Simulation summary

Crystal & Symmetry & Case & Method & r2SCAN+G0W0 band gap with SOC [eV] & Conduction band edge spin splitting (r2SCAN+G0W0 with SOC) [eV] & Position of the lowest empty d state relative to the CBM from r²SCAN-based G₀W₀ with spin-orbit coupling [eV] \\
\hline
Mn3NbO8 & P1, no. 1 & start: r²SCAN & spin-polarised G0W0 from r2SCAN (with PBEsol+U's spin-orbit coupling added) & 1.20 & 0.23 & 0.00 \\
FeSbO4 (iron antimonate) & Cmmm, no. 65 & start: r²SCAN & spin-polarised G0W0 from r2SCAN (with r2SCAN+U's spin-orbit coupling added) & 3.02 & 0.00 & 0.00 \\
NiMn(BO3)2 & R-3, no. 148 & start: r²SCAN & spin-polarised G0W0 from r2SCAN (with r2SCAN+U's spin-orbit coupling added) & 2.91 & 0.21 & 0.00 \\
FeAl(BO3)2 & R-3, no. 148 & start: r²SCAN & spin-polarised G0W0 from r2SCAN (with r2SCAN+U's spin-orbit coupling added) & 4.06 & 0.00 & 0.00 \\